We ran PBEsol molecular dynamics on one impact of a neutral 25 eV Cl atom on β-Si3N4(0001), bare and reconstructed (perpendicular incidence, aimed at a spot 0.1 Å from the uppermost Si, trajectory missing an Si 0.6 Å below the top by 0.10 Å and an N at the top by 1.66 Å, substrate temperature 0 K) (remark: not checked against measurements; one trajectory, not a mean) and found that its Cl projectile depth at deepest penetration (from the topmost host atom, positive downward) is -0.62 angstrom and its largest recoil energy over all atoms of the slab is 14.77 eV.